- hexagonal MgNi3C2 (space group P6_422, #181): PBE formation energy per atom 0.24 eV/atom
- Mg3Zn2Cd3Se8 (space group Pm), on the lattice of Mg3Zn2Cd3S8: LDA directional harmonic mean hole mass ⟨1/mh*⟩⁻¹ 0.620 m_e